Calculated properties

At the r2SCAN level, monoclinic MgCaSr10Ba12 (#12) (remark: doubtful: the cell and its end members may not have kept one structure) shows a mixing enthalpy with respect to Immm Ba6Sr5Ca and Immm Ba6Sr5Mg of 3.087 meV per atom.